formula & symmetry & system & theory & remark & result \\
\hline
BiSF & Pnma & neutral F-site vacancy (V$_\text{F}$), pure-element reservoirs, 24-atom supercell & HSE06+D3(BJ) & doubtful: it includes the strain energy of another functional's geometry & E$_f$ 4.47 eV \\
IrRh4 & R-3m & (10-11) surface, 9.3 Å film & HSE06 & - & theoretical E$_{gap}$ 0.00 eV \\
Er2O2Se & P-3m1 & - & PBEsol+SOC & - & theoretical E$_{gap}$ 0.00 eV \\
KIn2ClBr2 & I4/mmm & (110) surface, 9.6 Å film & PBEsol & - & VBM depth below vacuum 4.54 eV \\
YGaAl$_2$ & P4/mmm & neutral Y interstitial (Y$_\text{i}$), supercell size: 32 atoms & r2SCAN+SOC & - & DOS near E$_F$ (about ±0.4 eV) 0.394 states/eV per atom \\
HfSe3 & P21/m & Mg substituting for Se (site 3 of 3), 1 in 24 & N12 & doubtful: it includes the strain energy of another functional's geometry & substitution energy E$_{sub}$ 2.02 eV \\
Mg$_3$HfZr$_2$Ni$_3$ & Amm2 & - & r2SCAN & - & volume per atom 17.1 A^3/atom \\
Y$_2$Cr$_2$CoAl & C2/m & - & PBEsol & - & average distance between Cr and its 12 nearest neighbours 2.819 Å; average distance between Co and its 12 nearest neighbours 2.815 Å \\
Al$_2$TeS & P4/mmm & - & PET-OMat-S (machine-learned potential) & - & bulk modulus 58 GPa \\
ZnSnO$_3$ (zinc tin trioxide) & Pnc2 & (010)-oriented surface, film thickness 15.6 Å & r2SCAN & - & surface energy γ 1.32 J/m^2 \\
K7NbAs4 & Pmn21 & - & HSE06 & - & ΔE$_f$ -0.54 eV per atom \\
Ti3MoGa2 & Cmmm & (100) surface, 6.4 Å film & r2SCAN & - & DOS near E$_F$ (about ±0.2 eV) 1.128 states/eV per atom \\